Calculated properties

crystal & space group & system & functional & remark & N(E) within ~0.4 eV of E_F [states/eV per atom] \\
\hline
tetragonal Pd₂Ga₉Pb intermetallic & P4/m & distant dopant pair & LDA & - & 0.300 \\
trigonal nickel cobalt silicide (NiCo₂Si₆) & P-3m1 & - & GGA-PBEsol & - & 0.256 \\
trigonal titanium hafnium niobium carbide (TiHfNbC₃) & P3m1 & N_C (next to 3 Hf and 3 Nb), 8.33% N doping & GGA-PBEsol & - & 0.257 \\
rhombohedral RhPt intermetallic & R-3m & neutral Hᵢ, periodic cell with 32 atoms & rSCAN & - & 1.453 \\
trigonal TaMoS₂Se₂ & P3m1 & As_S (next to 3 Ta), 1 in every 8 substituted & PBE+D3(BJ) & - & 0.377 \\
Ru2PSb & Pmn21 & neutral P interstitial, 32-atom cell & GGA-PBEsol & - & 0.511 \\
orthorhombic lithium niobium oxide (LiNb₂O₅) & Pmmn & - & GGA-PBEsol & - & 0.126 \\
B20 PtAl & P213 & neutral Pt vacancy, 32-atom cell & r²SCAN & - & 0.232 \\
TaNb3Se8 & P3m1 & - & optB88-vdW & doubtful & 0.704 \\
rhombohedral InSb₃Te₆ & R3m & - & LDA & - & 0.176 \\
monoclinic tantalum niobium carbide (Ta₅NbC₆) & P2/m & P_C (site 3 of 4), 8.33% P doping & RPBE & - & 0.310 \\
trigonal TaSiC₂ & P3m1 & - & GGA-PBE & - & 0.293 \\
rock-salt LaAs & Fm-3m & - & GGA-PBE & - & 0.163 \\
Mo6InAs & Pm-3 & Ga substituting for In, 1 in 4 & r2SCAN+SOC & - & 0.499 \\
cubic Mg₃Bi intermetallic & Pm-3m & - & GGA-PBEsol & - & 0.384 \\
monoclinic W₂Mo₂Se₃Te₅ & Pm & Sb_Te (site 3 of 5), 20% Sb doping & vdW-DF & - & 0.390 \\